Calculated properties

Crystal & Symmetry & Case & Method & Remark & Result \\
\hline
La3Sc2P4As & No. 71 & - & HSE06 & - & density of states within about 0.4 eV of the Fermi level 0.075 states/eV per atom; energy of mixing from La5P4As and Sc5P4As in the Immm structure 127.6 meV/atom \\
yttrium rhodium carbide (YRhC2) & No. 5 & - & SG4 & - & density of states within about 0.4 eV of the Fermi level 0.234 states/eV per atom \\
Sr3TiAl2O9 & P-3m1 & +1% biaxial strain in the (0001) plane, other dimensions held & HSE06 & - & density of states within about 0.4 eV of the Fermi level 0.406 states/eV per atom; energy relative to the unstrained cell 2.882 meV/atom; mean in-plane stress, positive in tension 3.978 GPa \\
silver cadmium selenide (Ag2CdSe4) & No. 88 & under an applied pressure of 2 GPa & r²SCAN & doubtful: the cell's symmetry or starting geometry may have kept it from a lower structure & density of states within about 0.4 eV of the Fermi level 0.320 states/eV per atom \\
zirconium ruthenium silicide (ZrRu6Si4) & No. 187 & - & HSE06 & - & density of states within about 0.4 eV of the Fermi level 0.495 states/eV per atom \\
Ta-Ti-V-Cu compound Ta3TiV2Cu2 & No. 25 & - & r2SCAN+D3(BJ) & - & density of states within about 0.4 eV of the Fermi level 0.933 states/eV per atom; spin polarisation near the Fermi level 12.46 %; largest spin moment on one atom 0.688 μB; energy of mixing from Ti2VCu and Ta2VCu in the P42/mmc structure -14.47 meV/atom \\
strontium copper oxide (SrCu2O3) & No. 59 & uniaxial strain ∥ [001]: -1% & optB88-vdW & - & density of states within about 0.4 eV of the Fermi level 0.297 states/eV per atom \\
Fe-Tl compound FeTl3 & No. 136 & - & LDA & - & density of states within about 0.4 eV of the Fermi level 0.614 states/eV per atom; spin polarisation near the Fermi level -15.86 %; largest spin moment on one atom 2.629 μB \\
Cu3AsSeS3 & R3m & - & LDA & - & density of states within about 0.4 eV of the Fermi level 0.404 states/eV per atom; highest zone-centre vibration of the computed cell 338.5 cm⁻¹; energy of mixing from Cu3AsS4 and Cu3AsSe4 in the P-43m structure 5.010 meV/atom \\
TaMo3Se7Te & No. 156 & under an applied pressure of 1.5 GPa & optB88-vdW & - & density of states within about 0.4 eV of the Fermi level 0.253 states/eV per atom \\
Sr2CuAgAl4Si2 & No. 5 & - & r2SCAN+D3(BJ)-ATM & - & density of states within about 0.4 eV of the Fermi level 0.220 states/eV per atom; energy of mixing from SrAgAl2Si and SrCuAl2Si in the Imm2 structure -1.121 meV/atom \\
Ru-Rh-Au compound RuRh3Au4 & No. 21 & - & WC & - & density of states within about 0.4 eV of the Fermi level 1.399 states/eV per atom; energy of mixing from RhAu and RuAu in the I41/amd structure 13.25 meV/atom \\
zirconium nickel nitride (Zr3NiN) & No. 63 & - & PBEsol & - & density of states within about 0.4 eV of the Fermi level 0.608 states/eV per atom; shear modulus (Hill average) 84.27 GPa; Young's modulus (Hill average) 216.8 GPa; highest zone-centre vibration of the computed cell 506.7 cm⁻¹; Poisson's ratio (Hill average) 0.286; longitudinal speed of sound in a polycrystal 6.199 km/s \\
Ta-W-Ni compound TaW3Ni2 & No. 42 & - & PBEsol & - & density of states within about 0.4 eV of the Fermi level 0.876 states/eV per atom; shear modulus (Hill average) 140.6 GPa; Young's modulus (Hill average) 363.4 GPa; highest zone-centre vibration of the computed cell 360.7 cm⁻¹; energy of mixing from W2Ni and Ta2Ni in the I4/mcm structure -9.876 meV/atom; Poisson's ratio (Hill average) 0.292 \\
La-Rh-Ni compound La2Rh3Ni & No. 166 & - & r²SCAN & - & density of states within about 0.4 eV of the Fermi level 0.585 states/eV per atom; shear modulus (Hill average) 39.38 GPa; Young's modulus (Hill average) 107.8 GPa; elastic constant C11 199.2 GPa; elastic constant C12 104.1 GPa; elastic constant C13 103.1 GPa \\
La-Ag-Zn-Ga compound LaAgZnGa2 & No. 22 & - & HSE06 & - & density of states within about 0.4 eV of the Fermi level 0.329 states/eV per atom \\
niobium molybdenum sulfide (NbMo3S8) & No. 160 & - & rVV10 & - & density of states within about 0.4 eV of the Fermi level 0.371 states/eV per atom; highest zone-centre vibration of the computed cell 395.2 cm⁻¹ \\
La4Pb3SiO4 & No. 107 & - & HSE12s+SOC & doubtful & density of states within about 0.4 eV of the Fermi level 0.228 states/eV per atom \\
barium hafnium phosphide (BaHfP2) & No. 12 & - & TM & - & density of states within about 0.4 eV of the Fermi level 0.210 states/eV per atom \\
Ti4SSe7 & No. 156 & - & r2SCAN+rVV10 & - & density of states within about 0.4 eV of the Fermi level 0.302 states/eV per atom \\
Y-Rh-Pb compound YRhPb & No. 129 & - & HSE03 & - & density of states within about 0.4 eV of the Fermi level 0.499 states/eV per atom \\
BaYLiAg & I4/mmm & - & PBEsol & - & density of states within about 0.4 eV of the Fermi level 0.974 states/eV per atom; shear modulus (Hill average) 14.84 GPa; Young's modulus (Hill average) 38.14 GPa; highest zone-centre vibration of the computed cell 303.2 cm⁻¹; energy of mixing from BaYAg2 and BaYLi2 in the P4/mmm structure -24.16 meV/atom; Poisson's ratio (Hill average) 0.285 \\
Nb-Cu-Au-Zn compound Nb3CuAu2Zn6 & No. 65 & uniaxial strain ∥ [010]: -3.6% & r²SCAN & - & density of states within about 0.4 eV of the Fermi level 0.385 states/eV per atom; uniaxial stress, positive in tension -2.988 GPa \\
SrCaY2Au4Zn4 & No. 12 & - & PBEsol & - & density of states within about 0.4 eV of the Fermi level 0.621 states/eV per atom; shear modulus (Hill average) 23.41 GPa; Young's modulus (Hill average) 62.88 GPa; highest zone-centre vibration of the computed cell 193.2 cm⁻¹; energy of mixing from SrYAu2Zn2 and CaYAu2Zn2 in the P-3m1 structure 4.633 meV/atom; Poisson's ratio (Hill average) 0.343 \\